Computed values

| Crystal | Space group | System | Theory | Result |
|---|---|---|---|---|
| SrCd4Ge3 | P4/mmm | - | r2SCAN+D3(BJ) | DOS within ~0.2 eV of EF 0.194 states/eV per atom |
| Ta3Cu | Cmmm | at 8 GPa | optB88-vdW | DOS within ~0.2 eV of EF 0.779 states/eV per atom; ⟨vF⟩ 4.429 10⁵ m/s |
| WCo2 | C2/m | at 3 GPa | r2SCAN meta-GGA | DOS within ~0.2 eV of EF 0.999 states/eV per atom |
| Ge2Ga2S5 | P-3m1 | -1.2% biaxial strain in the (0001) plane | N12-SX | DOS within ~0.2 eV of EF 0.076 states/eV per atom |
| CoSn2 | I4/mcm | -2.25% uniaxial strain along [001] | r2SCAN+rVV10 | DOS within ~0.2 eV of EF 0.416 states/eV per atom |
| CrPt4AuP | P4/mmm | on the lattice of CrPt4CoP | DFT (PBEsol) | DOS within ~0.2 eV of EF 0.688 states/eV per atom; spin polarization near the Fermi level 65.99 %; G_Hill 87.51 GPa; modulus of elasticity (Hill average) 240.9 GPa; C11 405.5 GPa; C12 310.6 GPa |
| Co4Cu3 | I4/mmm | -3% uniaxial strain along [100], other dimensions held | DFT (PBEsol) | DOS within ~0.2 eV of EF 0.954 states/eV per atom; spin polarization near the Fermi level -61.77 %; largest atomic spin magnetic moment 1.497 μ_B; strain energy Es 10.80 meV per atom; uniaxial stress (+ tensile, − compressive) -10.97 GPa |
| CaYCu2Sn2 | P-3m1 | - | r2SCAN meta-GGA | DOS within ~0.2 eV of EF 0.453 states/eV per atom |
| Hf3Au5 | P4/mmm | on the lattice of Ti3Au5 | DFT (PBEsol) | DOS within ~0.2 eV of EF 0.504 states/eV per atom |
| Hf3B2N | P-3m1 | -2.4% uniaxial strain along [0001] | r2SCAN+SOC | DOS within ~0.2 eV of EF 0.251 states/eV per atom |
| Ba2Au2Zn | C2/m | +1.6% biaxial strain in the (001) plane | vdW-DF3-opt2 | DOS within ~0.2 eV of EF 0.669 states/eV per atom |
| PtAgCu2Al6 | P3m1 | - | r2SCAN meta-GGA | DOS within ~0.2 eV of EF 0.269 states/eV per atom |
| LaRu2Si2 | I4/mmm | - | PBEsol+U+SOC | DOS within ~0.2 eV of EF 0.440 states/eV per atom |
| AgInSn | F-43m | on the lattice of CuInSn | r2SCAN meta-GGA | DOS within ~0.2 eV of EF 0.305 states/eV per atom; ⟨vF⟩ 12.43 10⁵ m/s; G_Hill 17.84 GPa; modulus of elasticity (Hill average) 51.09 GPa; C11 146.1 GPa; C12 113.8 GPa |
| Mo7RhNi2 | P3m1 | on the lattice of Ru7RhNi2 | PBEsol+SOC | DOS within ~0.2 eV of EF 0.937 states/eV per atom |
| TaNbS8 | P422 | - | r2SCAN meta-GGA | DOS within ~0.2 eV of EF 0.195 states/eV per atom |
| anti-NiAs-type niobium(III) nitride | - | +1.5% uniaxial strain along [11-20] | DFT (PBEsol) | DOS within ~0.2 eV of EF 0.212 states/eV per atom; ⟨vF⟩ 4.727 10⁵ m/s; strain energy Es 3.697 meV per atom; uniaxial stress (+ tensile, − compressive) 7.536 GPa |
| Sr2MnNbO6 | Fm-3m | started as I4/mmm | DFT (PBEsol) | DOS within ~0.2 eV of EF 0.207 states/eV per atom; spin polarization near the Fermi level -92.42 %; largest atomic spin magnetic moment 1.954 μ_B; relative total energy (Fm-3m phase taken as zero) 0.00 meV per atom |
| Sc5SnS4 | I4/m | on the lattice of Sc5SnSe4 | OFR2 | DOS within ~0.2 eV of EF 0.548 states/eV per atom |
| SrVS3 | Cmc2_1 | - | WC | DOS within ~0.2 eV of EF 0.526 states/eV per atom; spin polarization near the Fermi level 78.26 %; largest atomic spin magnetic moment 0.614 μ_B |
| Ga2B2N3Sb | R3m | - | r2SCAN meta-GGA | DOS within ~0.2 eV of EF 0.115 states/eV per atom |
| Hf3ZrC2Te2 | P3m1 | - | rSCAN | DOS within ~0.2 eV of EF 0.214 states/eV per atom |
| Pd3Al | I4/mmm | - | rSCAN | DOS within ~0.2 eV of EF 0.422 states/eV per atom; ⟨vF⟩ 5.865 10⁵ m/s |
| CuMo8 | I4/mmm | on the lattice of TiMo8 | DFT (PBEsol) | DOS within ~0.2 eV of EF 0.797 states/eV per atom; G_Hill 80.55 GPa; modulus of elasticity (Hill average) 216.9 GPa; C11 318.6 GPa; C12 207.9 GPa; C13 165.2 GPa |
| InPd6Te | P4/mmm | +2% uniaxial strain along [110] | MVS | DOS within ~0.2 eV of EF 0.428 states/eV per atom |
| Si2Se3 | P-31m | - | r2SCAN+rVV10 | DOS within ~0.2 eV of EF 0.362 states/eV per atom |
| CdHfNbC | P2/m | - | OFR2 | DOS within ~0.2 eV of EF 0.533 states/eV per atom |
| NbMoAlC | P-3m1 | - | r2SCAN meta-GGA | DOS within ~0.2 eV of EF 0.369 states/eV per atom |
| plumbic oxide (PbO2) | I4_1/amd | +3% biaxial strain in the (100) plane, other dimensions held | r2SCAN meta-GGA | DOS within ~0.2 eV of EF 0.676 states/eV per atom; strain energy Es 21.49 meV per atom; average in-plane stress (σxx + σyy)/2 (tensile > 0) 6.623 GPa |
| In3BN2P2 | P3m1 | -3.6% biaxial strain in the (0001) plane | r2SCAN meta-GGA | DOS within ~0.2 eV of EF 0.119 states/eV per atom; strain energy Es 29.76 meV per atom; average in-plane stress (σxx + σyy)/2 (tensile > 0) -7.810 GPa |
| BaZnSb2 | P4/nmm | - | r2SCAN meta-GGA | DOS within ~0.2 eV of EF 0.125 states/eV per atom |
| PtSn4 | Ccce | - | r2SCAN meta-GGA | DOS within ~0.2 eV of EF 0.284 states/eV per atom |